Crystal & Space group & System & Theory & Remark & Result \\
\hline
bare Al(111) surface & - & Co atom (in C11H10Co2O5; bonded to 5 C, and to Al of the surface) of the adsorbed product of the step CCTBA → CO* + C11H10Co2O5* (CCTBA dissociates at its Co-C bond), surface coverage 0.91 nm⁻² & RPBE ΔSCF on r²SCAN+rVV10 geometries & its lab check passed, but had no case like this; its calibration, in a metal, may not carry over; the product may have lower forms; less sure for a transition metal in a compound & Co 2p3/2 binding energy (referenced to the Fermi level, calibrated to one measured line) 780.41 eV \\
fcc Ir Σ9 (114)[1-10] symmetrical tilt grain boundary containing N & - & GB solute coverage = 0.8 atoms nm⁻² & PBEsol & the same calculation in r2SCAN missed its lab check; a lower structure may exist & strongest-binding-site segregation energy, relative to the most stable site in bulk Ir (negative if bound) -1.75 eV \\
monoclinic hafnium oxide & - & substitutional Rh impurity at the Hf site, charge +1, spin 1, about C1 symmetry, nucleus: O with 1 Rh at 1.84 Å and 2 Hf at 2.31 to 2.33 Å, 1.84 Å from the atom with the most spin & HSE06 & the sign means little, as η is near 1 & ¹⁷O NQCC 4.00 MHz; asymmetry parameter η 0.93 \\
clean gold (111) surface & - & ordered monolayer of the phosphonic acid C6H7O3P (R-PO(OH)2 → RPO3* + H2, R = phenyl), 3.92 molecules/nm², 2 per cell & r²SCAN+rVV10 on rev-vdW-DF2 geometries & this kind of calculation missed its lab check; such changes were mostly too negative; without the herringbone reconstruction & ΔWF upon coating 0.05 eV \\
palladium silicide & P-62m & substitutional Co impurity at the Pd site, most favorable crystallographically distinct site & r²SCAN & not checked against measurements & Co impurity formation energy, referenced to bulk Co and bulk Pd 0.98 eV \\
complexation reaction [Zr(OH)4(H2O)2] + C3H7NO2 ⇌ [Zr(C3H7NO2)(OH)4(H2O)] + H2O in aqueous medium & - & ligand, in any protonation state: β-alaninate & ωB97M-V/SMD//B3LYP-D4 with 12 explicit outer waters & not checked against measurements, and ωB97M-V/SMD's mean absolute error on binding constants is 2.5 log units & logarithmic equilibrium constant log K at 25 °C 3.8; standard-state reaction Gibbs free energy (25 °C) -21.5 kJ/mol \\
fluorine substituting for oxygen in amorphous indium gallium zinc oxide (In:Ga:Zn = 3:1:1) & - & O site with Ga–O = 2.00 Å and In–O = 2.19, 2.32, 2.34 Å before defect formation & HSE06 (relaxed in HSE06) & a learned potential made the glass; not checked against measurements; one site in one model & Fermi level, counted upwards from the conduction band minimum, at which the ion takes two electrons and parts into a neutral O vacancy and a distant ion (charge +1) 1.36 eV \\
the reaction RhCp(CO)2* → Rh(CO)2* + (Cp)* on Rh(211) precovered with 7.9 O per nm² & - & 1.78 nm² cell & RPBE//rev-vdW-DF2 & the layer rearranges into a higher form than its reference, and a lower one may exist; the clean surface's value is doubtful & change in transition-state energy from the clean surface, with both energies relative to the gas 3.57 eV \\
Cl segregated to the coincidence interface between Ru(0001) and N-terminated TaN(0001) in the WC structure & - & substitution at the most open Ru site, coverage one solute per 1.01 nm², 16 and 13 surface cells matched, relative rotation 13.9°, TaN strained 2.2% and 2.2% & r²SCAN & not checked against measurements; an idealized interface, with no sites tried inside the TaN & E_seg relative to a substitutional site in bulk Ru (negative if bound) -0.16 eV \\
OH-terminated α-Al2O3(0001) with 15.3 bridging OH nm⁻² & - & band of the O-H stretch of OH bonded to two Al (the lower in wavenumber of 2 such; one mode per cell) at the reacting site before the step O-H* + Si(nPr)Cl3 → O-Si(nPr)Cl2* + HCl, slab model with a cell area of 1.4 nm² & r²SCAN+rVV10 & such values missed their lab check in r2SCAN+rVV10 & harmonic frequency ω 3806 cm⁻¹; 0→1 transition wavenumber (Morse oscillator estimate) 3619 cm⁻¹; harmonic freq. (deuterated, H → D) 2769 cm⁻¹ \\
diamond cubic silicon & - & substitutional Au next to interstitial vanadium, charge +2, spin 1, about C2v symmetry, nucleus: Au with 4 Si at 2.42 to 2.48 Å and 1 V at 2.75 Å, part of the defect, 2.75 Å from the atom with the most spin & DD-PBE0 on HSE06 geometries & transition-metal guests' couplings missed their lab check & ¹⁹⁷Au isotropic hyperfine coupling constant 1.52 MHz; gold-197 anisotropic hf parameter b (A∥ = a + 2b) -2.80 MHz \\
RuO2 & P42/mnm & rutile-type structure, in tension along [001], other stresses relaxed & r²SCAN & not checked against measurements; in r2SCAN an instability sets in before the peak & ε_eng at peak tensile stress 21.2 % \\
one Ar atom on free-standing monolayer 1H-WSe2 with two Se vacancies, one in each face and as close as they can be & - & at the top of the permeation barrier & r²SCAN+rVV10 & bonds of the sheet break open; new bonds form within the sheet & computed electronic bandgap at the Gamma point (periodic sheet, 79 atoms) 0.53 eV \\
zirconium silicate & I4_1/amd & substitutional Pd impurity at the Zr site & r²SCAN & the spin is unsure & on-site magnetic moment of Pd in the -3 charge state, integrated over the PAW sphere 0.88 μ_B \\
zirconium disilicide & Cmcm & vacancy-mediated Rh diffusion, on Si's site, paired with a Si vacancy, axes c < a < b, rich limits from the pure elements or spontaneous vacancy formation, competing phases ignored & PBEsol on r²SCAN geometries & the same calculation in r2SCAN missed its lab check; diffusion in real samples may be far faster & Zr-rich activation energy for diffusion via equilibrium vacancies 1.76 eV; Si-rich activation energy for diffusion via equilibrium vacancies 2.90 eV \\
phosphosilicate glass with one P to eight Si (modelled as Si32P4O74) & - & reaction Si-O + CH3OH → Si-OCH3 + H-O of one molecule with one Si-O bond, at one 1.63 Å bond picked for a low transition state and for a low product, with the attacked Si bonded to 4 O, and the leaving O to 2 Si at an angle of 126° to the bond, in the product & r²SCAN+rVV10 & the glass is a bond-switching model & r(Si_attacked–O_leaving) 3.26 Å; Si–O_mol distance at the attacked Si 1.63 Å; distance between the O of the molecule and the transferred H 1.76 Å; distance between the leaving O and the transferred H 0.98 Å \\
gaseous InEt3 & - & name: triethylindium & binary-encounter-Bethe (BEB) theory on Hartree-Fock orbitals with an ωB97M-V threshold & this method missed its lab check & peak electron-impact TICS 21.6 Å² \\
amorphous In-Ga oxide (In:Ga = 1:5) & - & H atom (of a hydroxyl; nearest O at 0.980 and 1.73 Å; its O has Ga at 2.10 Å (which has 6 O), In at 2.13 Å (6 O), In at 2.33 Å (5 O)) at interstitial H (charge +1; as a hydroxyl; nearest metals Ga at 2.3 Å, In at 2.4 Å, Ga at 2.5 Å, In at 2.7 Å and Ga at 2.8 Å) & LAK on r²SCAN geometries & such values missed their lab check, which had only other elements; a learned potential made the glass & NQCC C_Q for ²H 0.235 MHz; electric field gradient asymmetry parameter 0.13 \\
Al(CH3)3 adsorbed on Al-terminated Al3Ti(110) precovered with 3.6 CH3CH(CH3)O per nm² & - & 1.4 nm² cell & rev-vdW-DF2 & a rough estimate, and no saddle & barrier to passage of the molecule through the surface layer, measured from the gas phase 0.19 eV \\
single O adatom on monolayer MoSe2 & - & - & transition-state theory on rev-vdW-DF2 & the same calculation in r2SCAN+rVV10 missed its lab check on barriers; the prefactor is assumed, and may be tenfold off & per-path rate constant for hopping in the lowest-barrier direction at 25 °C 2.8e-18 s⁻¹; per-path rate constant for hopping in the lowest-barrier direction at 100 °C 4.4e-12 s⁻¹; per-path rate constant for hopping in the lowest-barrier direction at 250 °C 5.6e-05 s⁻¹; per-path rate constant for hopping in the lowest-barrier direction at 400 °C 0.51 s⁻¹ \\
zinc-blende gallium arsenide & F-43m & Be-vacancy pair (Be_Ga–Vac_As), charge -1, spin 1/2, about Cs symmetry, nucleus: As with 4 Ga at 2.45 to 2.49 Å, 2.49 Å from the atom with the most spin & r²SCAN on HSE06 geometries & this charge is never the stable one; the isotropic part lacks core polarization; in a test radical the isotropic part was over 25% off the all-electron value & ⁷⁵As isotropic hfcc 127 MHz; ⁷⁵As anisotropic HFCC (A∥ − A_iso)/2 16.2 MHz \\
the reaction CH3OH* → CH2OH* + H* on Mo(321) precovered with 7.2 Cl per nm² & - & 1.11 nm² cell & rev-vdW-DF2 & not checked against measurements & reaction energy relative to isolated adsorbed species, without coadsorbate interactions 0.06 eV \\
parallel MgBr2-on-SnSe2 heterobilayer sliding from the AbC AbC to the AbC BcA configuration & - & sites labeled bottom to top, uppercase for anions and lowercase for cations, strained to the same lattice parameter & rev-vdW-DF2 & not checked against measurements; sensitive to the choice of valence shells & binding energy between the layers in AbC AbC stacking 14.04 meV Å⁻²; ΔE_slide out of AbC AbC stacking 14.88 meV per unit cell; energy barrier per unit area for interlayer sliding away from AbC AbC stacking 1.168 meV Å⁻²; interlayer sliding barrier out of the AbC BcA stacking 9.52 meV per unit cell; τ_max for interlayer sliding out of AbC AbC stacking 247 MPa \\
bulk CuCl & F-43m & etch reaction CuCl(s) + CO(g) → CuCl(CO)(g) & RPBE//r²SCAN+rVV10 & only r2SCAN+rVV10 has a lab check's verdict & overall ΔE per removed atom -0.60 eV \\
amorphous InGaZnO4 (cooled at 270 K/ps) & - & In atom (bonded to 5 O; to 4 O without the defect; 3.96 Å from the defect) at an O vacancy with one H 4.6 Å away (charge +1; as H on metal; the missing O was bonded to 1 In and 3 Zn; the metals nearest to the vacant site are Zn at 1.9 Å, Zn at 2.3 Å, In at 2.6 Å, Zn at 2.9 Å and Ga at 3.2 Å) & r²SCAN & such values missed their lab check, which had only other elements; a learned potential made the glass; includes a lasting rearrangement of the glass & ¹¹⁵In NMR quadrupolar coupling parameter C_Q -316 MHz; electric field gradient asymmetry parameter 0.72 \\
cubic SrTiO3 (Pm-3m) with a 4.17% H fraction on the O sublattice (2.1×10²¹ cm⁻³) & - & neutral dopants in a periodic supercell, undoped r2SCAN lattice parameters, without SOC & TASK on r²SCAN geometries & not checked against measurements & folding-corrected band slope dE/dk at the Fermi surface relative to the undoped band's 0.79; spectral weight of the unfolded band at the Fermi surface 97 %; H-derived fraction of the band at the Fermi level E_F 0.0 %; wavefunction weight of the undoped band on the replaced atom at k_F 0.1 % \\
interstitial H in amorphous In-Ga-Zn oxide (In:Ga:Zn = 1:2:1) & - & 171-atom sample no. 6, Fermi level at the conduction band minimum, against ½H2 & HSE06 (relaxed in HSE06) & a learned potential made the glass; the activation energy is too high, to judge by measurements & E_form,min + E_mig (long-range), charge +1 0.18 eV \\
ferroelectric Pca2_1 Hf0.5Zr0.5O2(001) film sandwiched between Mo(110) electrodes under short-circuit conditions & - & 8 cation planes thick, ordered alloy, bcc Mo strained to fit the film, abrupt single-domain model, polarization counted from cubic fluorite, with 1 O removed for each outermost cation at its top interface, polarized away from the top interface & PBEsol on r²SCAN+rVV10 geometries & not checked against measurements & E_⊥ in the film (normal to the film plane, negative if opposing P) 1.7 MV/cm \\
bare TiN (100) substrate & - & surface Ti atom (bonded to 5 N, and to In of the adsorbate; 0.1 Å below the adsorbate-free surface's top heavy atom; one of 2 alike) beside the adsorbed product of the step InMe2* → InMe* + Me* (earlier: InMe3 dissociates at its bond to Me), surface coverage 0.86 nm⁻² & RPBE ΔSCF on r²SCAN+rVV10 geometries & its lab check passed, but had no case like this; the program warned about the relaxation's electronic state; the product may have lower forms & Ti 2p3/2 core-level shift with respect to the substrate line -0.05 eV \\
La2O3 in its bulk form & P-3m1 & etch reaction 1/2 La2O3(s) + 3 Htfac(g) → La(tfac)3(g) + 1.5 H2O(g) (tfac = trifluoroacetylacetonate) & rev-vdW-DF2//r²SCAN+rVV10 & only r2SCAN+rVV10 has a lab check's verdict & overall ΔE per removed atom -0.47 eV \\
Al(CH3)2Cl adsorbed on an Al/Ni-terminated NiAl(110) slab already carrying 2.4 dmap per nm² & - & 1.64 nm² cell, dmap: 1-dimethylamino-2-propoxide & rev-vdW-DF2 & this method missed its lab check on clean surfaces; the layer has a lower arrangement that the search missed & E_ads (negative if bound) -0.65 eV \\
slab model of the orthorhombic Pca21 Hf0.5Zr0.5O2 (100) surface (free-standing, 6 cation layers) & - & polarization along c, layer-ordered Hf/Zr, 1×2 surface cell, clean faces, 1 Ca on Hf sites and 1 O vacancy per 51 Å², dopants in the surface cation layer on the side whose vacuum level was lower in the undoped film & LDA on r²SCAN+rVV10 geometries & the same calculation in r2SCAN+rVV10 missed its lab check; the doped film is only metastable with the dopants in the middle; includes a rearrangement of a face with the dopants in the middle & E_seg(Ca) vs. slab center, negative means segregation is favored -1.532 eV per Ca \\